r2SCAN meta-GGA predicts that Mg4Zr (C2/m) has a bulk elastic modulus of 49 GPa.
GGA-PBEsol predicts that ZrFeP (Pnma) has a bulk elastic modulus of 219 GPa.
r2SCAN+rVV10 predicts that NdGaTe2 (Cmcm) has a bulk elastic modulus of 52 GPa.
r2SCAN meta-GGA predicts that RbC8 (Fddd) has a bulk elastic modulus of 105 GPa.
r2SCAN meta-GGA gives LiMn3O6 (Cm) a bulk elastic modulus of 138 GPa.
r2SCAN meta-GGA gives NbMo5 (Cmmm) a bulk elastic modulus of 256 GPa.
r2SCAN meta-GGA predicts that ordered Sr0.5Ca0.5O (P4/mmm) has a bulk elastic modulus of 103 GPa.
r2SCAN+rVV10 gives Sc2SnSb (Cmcm) a bulk elastic modulus of 74 GPa.
r2SCAN meta-GGA predicts that Ti2Ga3 (P4/m) has a bulk elastic modulus of 119 GPa.
r2SCAN meta-GGA gives PrMoN2 (Pnma) a bulk elastic modulus of 146 GPa.
r2SCAN meta-GGA predicts that Na5AgO4 (C2/m) has a bulk elastic modulus of 57 GPa.
r2SCAN meta-GGA gives BaMg5Ge2 (Immm) a bulk elastic modulus of 44 GPa.